Simulation summary

[GFN1-xTB (tight binding)] Si6Ge5Sn (Cm): modulus of rigidity (Hill average) = 34.99 GPa, isotropic Young's modulus in the Voigt–Reuss–Hill (VRH) scheme = 91.01 GPa, Voigt-Reuss-Hill Poisson ratio ν_VRH = 0.301, hardness (Vickers, empirical estimate) = 5.283 GPa, longitudinal acoustic velocity (polycrystalline average) = 5.675 km s⁻¹
[GGA-PBE] YInAlN3 (P3m1): modulus of rigidity (Hill average) = 80.81 GPa, isotropic Young's modulus in the Voigt–Reuss–Hill (VRH) scheme = 210.2 GPa, c11 = 304.1 GPa, c12 = 135.7 GPa, c13 = 85.49 GPa
[CHGNet 0.3.0 (machine-learned potential)] L12 Pt3Mn: modulus of rigidity (Hill average) = 21.84 GPa, isotropic Young's modulus in the Voigt–Reuss–Hill (VRH) scheme = 62.53 GPa, c11 = 169.2 GPa, c12 = 143.7 GPa, c44 = 31.31 GPa, Voigt-Reuss-Hill Poisson ratio ν_VRH = 0.431
[PET-MAD-S 1.6 (machine-learned potential)] MgBe4SSe4 (Imm2): modulus of rigidity (Hill average) = 43.54 GPa, isotropic Young's modulus in the Voigt–Reuss–Hill (VRH) scheme = 108.8 GPa, Voigt-Reuss-Hill Poisson ratio ν_VRH = 0.249, longitudinal acoustic velocity (polycrystalline average) = 5.921 km s⁻¹, shear sound speed (polycrystalline) = 3.421 km s⁻¹, Debye characteristic temperature from elastic data = 429.7 K